Q: What does v2-sregTM give for Cu<sub>2</sub>Ga<sub>2</sub>S<sub>5</sub> in No. 164?
A: The density of states within about 0.2 eV of the Fermi level is 0.480 states/eV per atom.

Q: What does r2SCAN+D3(BJ) give for Zr<sub>3</sub>TiSe<sub>2</sub>Te<sub>6</sub> in No. 10?
A: The volume is 28.9 Å³ per atom.

Q: What does WC give for B20 NiSi in No. 198 (remark: doubtful: the average over energy may be far from the value at the Fermi level itself, and can even change the other way)?
A: The density of states within about 0.2 eV of the Fermi level is 0.334 states/eV per atom.

Task: estimate the r2SCAN result for In2O3 in Pbcn (+1.5% uniaxial strain along [010]).
Answer: longest distance from O to its first shell of neighbours 2.283 Å and mean transverse strain -0.464 %